Calculated properties

| formula | space group | system | theory | remark | result |
|---|---|---|---|---|---|
| CoSe2 (cobalt diselenide) | C2/m | (100) slab, 8.8 Å film | HSE03 | - | density of states within about 0.2 eV of the Fermi energy 0.499 states/eV per atom |
| TiNbMoCo | Imm2 | - | HSE06 hybrid DFT | - | density of states within about 0.2 eV of the Fermi energy 0.707 states/eV per atom; mean Fermi velocity ⟨v_F⟩ 4.497 10⁵ m/s |
| Ta2RuPt | I4/mmm | (100) surface, 8.1 Å film | r2SCAN+D3(BJ)-ATM+SOC | - | density of states within about 0.2 eV of the Fermi energy 0.952 states/eV per atom |
| (110) RhPt surface | I41/amd | 6.8 Å film | r2SCAN meta-GGA | - | density of states within about 0.2 eV of the Fermi energy 1.565 states/eV per atom |
| (10-10) Ti3Mo3Ge2Si surface | P-62m | 18.1 Å film | HSE06 hybrid DFT | - | density of states within about 0.2 eV of the Fermi energy 0.481 states/eV per atom |
| Fr2WOCl5 | I4mm | (100) surface, 3.6 Å film | r2SCAN+rVV10 | - | density of states within about 0.2 eV of the Fermi energy 0.536 states/eV per atom |
| PtPd3Se8 | C2/m | sheet, 2 layers | DFT-LDA | - | density of states within about 0.2 eV of the Fermi energy 0.386 states/eV per atom |
| (100) RhPt5 surface | Cmmm | 9.7 Å film | HSE12 | - | density of states within about 0.2 eV of the Fermi energy 0.887 states/eV per atom |
| SrZnIn2Sn | I4mm | - | optB88-vdW | - | density of states within about 0.2 eV of the Fermi energy 0.256 states/eV per atom |
| MgLaAgIn | F-43m | (110) surface, 12.9 Å film | r2SCAN meta-GGA | - | density of states within about 0.2 eV of the Fermi energy 0.521 states/eV per atom |
| ZrPdIn2 | Cmcm | (110) surface, 8.1 Å film | r2SCAN meta-GGA | - | density of states within about 0.2 eV of the Fermi energy 0.496 states/eV per atom |
| Sc3RhNi2 | P4/mmm | - | BEEF-vdW | - | density of states within about 0.2 eV of the Fermi energy 0.549 states/eV per atom |
| (110) MgYCu2 surface | Fm-3m | 11.6 Å film | r2SCAN meta-GGA | - | density of states within about 0.2 eV of the Fermi energy 0.725 states/eV per atom |
| (110) VPd2Au2 surface | I4/mmm | 5.9 Å film | optB88-vdW | - | density of states within about 0.2 eV of the Fermi energy 0.917 states/eV per atom |
| La3In2Ga2 | C2/m | (010) surface, 10.4 Å film | r2SCAN meta-GGA | - | density of states within about 0.2 eV of the Fermi energy 0.848 states/eV per atom |
| Ti2IrGe2 | C2/m | (001) surface, 8.4 Å film | r2SCAN meta-GGA | - | density of states within about 0.2 eV of the Fermi energy 0.545 states/eV per atom |
| ScAgGa | Immm | - | vdW-DF2 | - | density of states within about 0.2 eV of the Fermi energy 0.757 states/eV per atom |
| Hf2PtAu | P21/m | (001) surface, 12.6 Å film | DFT-LDA | - | density of states within about 0.2 eV of the Fermi energy 0.718 states/eV per atom |
| MgSc4PtCu2 | R-3m | - | HSE06 hybrid DFT | - | density of states within about 0.2 eV of the Fermi energy 0.545 states/eV per atom |
| (110) Sc3Ru2Ga surface | P4/mmm | 9.1 Å film | DFT (PBEsol) | - | density of states within about 0.2 eV of the Fermi energy 0.798 states/eV per atom |
| (110) L21 TaCo2Al surface | - | 4.2 Å film | PBEsol+SOC | - | density of states within about 0.2 eV of the Fermi energy 1.131 states/eV per atom; maximum spin magnetic moment on a single atom 0.000 μ_B |
| (100) ScGeO surface | P4/nmm | 3.7 Å film | DFT (PBEsol) | doubtful | density of states within about 0.2 eV of the Fermi energy 0.488 states/eV per atom |
| (100) FePd2Ni5 surface | I4/mmm | 9.1 Å film | HSE06 hybrid DFT | - | density of states within about 0.2 eV of the Fermi energy 0.222 states/eV per atom; spin polarization near the Fermi level -33.94 %; maximum spin magnetic moment on a single atom 3.504 μ_B |
| Sc2Co3Al | - | slab cut parallel to the (10-10) plane, about 9 Å thick (on the ordered crystal's own axes), with Fe for the outermost Co | DFT-LDA | - | density of states within about 0.2 eV of the Fermi energy 1.032 states/eV per atom; spin polarization near the Fermi level -14.20 %; maximum spin magnetic moment on a single atom 2.376 μ_B |